Calculated properties

Q: What does RPBE//rev-vdW-DF2 give for the reaction Al(C2H5)2(Cp)* → Al(C2H5)(Cp)* + C2H5* on Al-terminated θ-CuAl2(001) (remark: this method puts whole depositions too far uphill; a bond is so stretched that an adsorbate may be little more than its pieces)?
A: The ΔEr (each adsorbed species calculated separately) is -0.75 eV.

Q: What does r2SCAN+rVV10 give for the etch step *Rh + *F → RhF(g) (the Rh is an adatom, and takes F from the terrace) on (111) surface of rhodium carrying 1.0 F per nm² on the terrace (0.99 nm² cell) (remark: not checked against measurements; its electronic state is in doubt; r2SCAN+rVV10's magnetism here may be an artefact; the open-shell product is less sure)?
A: The reaction energy including product desorption is 3.80 eV, the desorption energy of the product molecule is 3.91 eV and the desorption energy of the gas-phase product from its most stable adsorbed configuration found is 4.30 eV.

Task: estimate the RPBE//r2SCAN+rVV10 result for the reaction Ge2H6(g) → GeH3* + GeH3* (dissociative adsorption) at the two atoms of one dimer (bare Si and bare Si) on H-passivated Si(001)-2×1, except at the reaction site, with a single C atom in the closest non-bonded top-layer site of the same type (2.36 nm² cell) (remark: not checked against measurements; other bonds change too; the product isn't quite the equation's).
Answer: reaction energy from separated reactants to product -0.69 eV

Q: What does rev-vdW-DF2 give for the surface reaction Mo(NH3)Cl4(ads) → MoCl4(ads) + NH3(ads) on Mo/N-terminated β-Mo2N(001) (remark: this method puts whole depositions too far uphill; the program warned about an electronic state)?
A: The ΔEr (each adsorbed species calculated separately) is -0.12 eV.

Task: estimate the RPBE//rev-vdW-DF2 result for the fragmentation of adsorbed Ta(CH3)I4 into TaI4 and CH3 adspecies on Al-terminated Al3Ta(110) (remark: this method puts whole depositions too far uphill).
Answer: ΔEr (each adsorbed species calculated separately) -1.04 eV

Task: estimate the HSE06-D3(BJ)//r2SCAN+rVV10 result for the reaction Br* + H* → HBr(g) (recombinative desorption) at two neighbouring atoms of a step's edge (Si-Br and Ge-H) on otherwise hydrogen-terminated Si(001) 2x1 surface with non-rebonded SB-type steps (4.73 nm² cell) (remark: not checked against measurements; a state with two lone dangling bonds may have a lower, spin-polarized form; its electronic state is in doubt).
Answer: ΔE_rxn (separated products) 2.97 eV

Q: What does RPBE//rev-vdW-DF2 give for the loss of one H atom from adsorbed BH3 to the Mo(110) surface, leaving BH2* and H* (remark: not checked against measurements)?
A: The ΔEr (each adsorbed species calculated separately) is -0.19 eV.

Task: estimate the optB88-vdW//rev-vdW-DF2 result for the reaction CHOH* → CH* + OH* on W(110) (remark: not checked against measurements).
Answer: ΔEr (each adsorbed species calculated separately) -2.24 eV